DFT results

Task: estimate the r2SCAN result for HfWN (P4/nmm, tetragonal).
Answer: net magnetic moment μ 0.0 μB/atom